fcc Hg in Fm-3m
functional: DFT-r2SCAN
magnetic moment per atom: 0.00 Bohr magnetons per atom

CsRu$_{3}$O$_{6}$ (cesium ruthenium oxide) in P2$_{1}$/m
functional: DFT-r2SCAN
remark: the magnetic order is undecided
magnetic moment per atom: 0.00 Bohr magnetons per atom

Ag$_{7}$As$_{16}$BGeIn$_{24}$Se$_{15}$ in Cm
functional: HSEsol
magnetic moment per atom: 0.00 Bohr magnetons per atom

Tb$_{2}$MgS$_{4}$ (terbium magnesium sulfide) in Fd-3m
functional: DFT-r2SCAN
remark: 4f moments left out
magnetic moment per atom: 0.00 Bohr magnetons per atom

Ag2MgGeS4 in I-4
functional: DFT-r2SCAN
magnetic moment per atom: 0.00 Bohr magnetons per atom

Al$_{5}$As$_{5}$Be$_{2}$Te$_{5}$Zn$_{3}$ in P222$_{1}$
functional: DFT-r2SCAN
magnetic moment per atom: 0.00 Bohr magnetons per atom

BiCdSbO6 in P312
functional: DFT-HSE06
magnetic moment per atom: 0.00 Bohr magnetons per atom

CaCl$_{2}$ (calcium chloride) in Pa-3
functional: r2SCAN+rVV10
magnetic moment per atom: 0.00 Bohr magnetons per atom